Calculated properties

Within PBEsol, a (001) slab of CoNiGeSi in P2₁/m (11.7 Å thick) is found to have a density of states within about 0.2 eV of the Fermi level of 0.610 states/eV per atom.
The (001) surface of rock-salt HfN in Fm-3m (4.5 Å film) was studied in PBE, where its density of states within about 0.2 eV of the Fermi level equals 0.471 states/eV per atom.
A (001) slab of TiIrSi₂ in P2₁/m (6.0 Å thick) was studied in PBEsol, where its density of states within about 0.2 eV of the Fermi level equals 0.840 states/eV per atom.
Mg₃Lu in Pm3̄m was studied in PBE, where its density of states within about 0.2 eV of the Fermi level equals 0.752 states/eV per atom and its mean Fermi velocity equals 5.379 10⁵ m/s.
Within PBE, a (010) slab of VCoSi in Pnma (7.1 Å thick) is found to have a density of states within about 0.2 eV of the Fermi level of 1.333 states/eV per atom.
Within r²SCAN, B2 PdCu in Pm-3m (remark: doubtful) is found to have a density of states within about 0.2 eV of the Fermi level of 0.582 states/eV per atom.
A (101̄0) slab of ZrMoP in P6̄2m (6.0 Å thick) was studied in PBE (remark: doubtful), where its density of states within about 0.2 eV of the Fermi level equals 0.618 states/eV per atom.
Within LDA, a sheet of BVCGe in R3m (4-layer slab) is found to have a density of states within about 0.2 eV of the Fermi level of 0.533 states/eV per atom.
A (101) slab of ScMo₂Ga₄ in I4/mmm (8.2 Å thick) was studied in PBE, where its density of states within about 0.2 eV of the Fermi level equals 0.541 states/eV per atom.
CdAl in R3̄m was studied in PBEsol+D3(BJ), where its density of states within about 0.2 eV of the Fermi level equals 0.353 states/eV per atom.
Within PBE, a (101̄0) slab of InAl₂ in P3̄m1 (15.9 Å thick) is found to have a density of states within about 0.2 eV of the Fermi level of 0.447 states/eV per atom.
MoGeSi in Cmmm was studied in PBE, where its density of states within about 0.2 eV of the Fermi level equals 0.146 states/eV per atom.
The (11-20) surface of NiSnSb2 in R3m (8.3 Å film) was studied in r²SCAN, where its density of states within about 0.2 eV of the Fermi level equals 0.467 states/eV per atom.
Within WC, nickel (Ni) in Fm3̄m is found to have a density of states within about 0.2 eV of the Fermi level of 1.627 states/eV per atom, a mean Fermi velocity of 2.903 10⁵ m/s, a spin polarisation near the Fermi level of -78.97 % and a largest spin moment on one atom of 0.665 μB. As measured, it has an ordered moment of 0.6 μB (fcc, for Ni, 0 K, neutron diffraction).
A (001) slab of NiAl₂ in Immm (12.0 Å thick) was studied in r²SCAN, where its density of states within about 0.2 eV of the Fermi level equals 0.466 states/eV per atom.
Within r2SCAN+rVV10, VHfS₄ in P2/m is found to have a density of states within about 0.2 eV of the Fermi level of 0.341 states/eV per atom, a spin polarisation near the Fermi level of 88.08 % and a largest spin moment on one atom of 1.143 μB.
Within PBEsol, a (100) slab of La₃Ni₂B₂N₃ in I4/mmm (3.7 Å thick) (remark: doubtful) is found to have a density of states within about 0.2 eV of the Fermi level of 0.388 states/eV per atom.
Within PBEsol, a (100) slab of WTiO₄ in I4̄m2 (7.8 Å thick) (remark: doubtful) is found to have a density of states within about 0.2 eV of the Fermi level of 0.133 states/eV per atom.
Within LDA, a (112̄0) slab of FeCoNi in P3m1 (3.7 Å thick) is found to have a density of states within about 0.2 eV of the Fermi level of 1.406 states/eV per atom, a spin polarisation near the Fermi level of -73.76 % and a largest spin moment on one atom of 2.969 μB.
Within PBE, HfOs in Pm-3m is found to have a density of states within about 0.2 eV of the Fermi level of 0.144 states/eV per atom.
A (110) slab of CuAl₃ in P4/mmm (3.9 Å thick) was studied in PBEsol (remark: doubtful: the k-mesh, or the interpolation on it, may be too coarse), where its density of states within about 0.2 eV of the Fermi level equals 0.571 states/eV per atom.
Within PBE, a (100) slab of Ni₂CuSn in Ama2 (6.4 Å thick) is found to have a density of states within about 0.2 eV of the Fermi level of 0.667 states/eV per atom.
A (001) slab of MnP-type nickel monosilicide (8.3 Å thick) was studied in PBE, where its density of states within about 0.2 eV of the Fermi level equals 0.474 states/eV per atom.
Within LDA, a (101̄0) slab of PtCu₅ in P3̄m1 (9.0 Å thick) is found to have a density of states within about 0.2 eV of the Fermi level of 0.395 states/eV per atom.